DFT results

stannite-type copper zinc germanium selenide, substitutional aluminum impurity at the germanium site, 1 in 4 / BEEF-vdW (remark: doubtful: it includes the strain energy of another functional's geometry) / substitution energy: -1.50 eV
Co2MoTi3Si3 in Amm2, No. 38, (010) face, 21.5 Å film / LDA (remark: doubtful: it includes the strain energy of another functional's geometry) / specific surface energy: 2.96 J/m2
In2Pd in Fddd, No. 70, (010) face, 4.9 Å film / HSE06 / work function Φ: 4.15 eV
Co2EuSi2 in I4/mmm, No. 139 / optB86b-vdW+U / near-Fermi-level density of states (DOS, window half-width ≈ 0.4 eV): 0.606 states/eV per atom / spin polarization near EF: 16.25 % / largest atomic spin magnetic moment: 6.660 Bohr magnetons
MgCoZn11 in P-1 / r2SCAN / near-Fermi-level density of states (DOS, window half-width ≈ 0.4 eV): 0.327 states/eV per atom
SnHfGe2O8 in Cmmm, No. 65, substitutional nitrogen impurity at the oxygen site (next to 2 Ge and 1 Hf), 1 in 32 / HSE06 / a: 6.477 Å / length of lattice vector b: 6.612 Å / length of lattice vector c: 6.078 Å / ⟨d⟩ from the doped site to its 3 NNs: 2.044 Å / lattice volume change on a per-atom basis: 0.600 %
MgCa4Ba in P4/mmm, No. 123, substitutional tin impurity at the magnesium site, 1 in 4 / r2SCAN / substitution energy: -1.62 eV
Sn3Ge8Si in P3m1, No. 156, substitutional gallium impurity at the silicon site, 1 in 4 / PBEsol+D3(BJ) (remark: doubtful: it includes the strain energy of another functional's geometry) / substitution energy: -0.20 eV
Mo5S7SeTe2 in Cm, sheet, 2 layers / HISS (remark: doubtful) / electron affinity: 4.31 eV
Ca2HfZr3Ir4 in C222 / MS2 (remark: doubtful: it includes the strain energy of another functional's geometry) / mixing enthalpy with respect to I4/mmm CaHf2Ir2 and I4/mmm CaZr2Ir2: 1.097 meV atom⁻¹
GaIrS in Pmn2_1, No. 31, neutral sulfur antisite on the iridium site, 24-atom cell / r2SCAN / largest displacement of a host atom: 0.254 Å
NiCo3Mn4 in I4/mmm, No. 139, (100) face, 6.0 Å film / r2SCAN (remark: doubtful) / spin polarization near EF: -10.84 %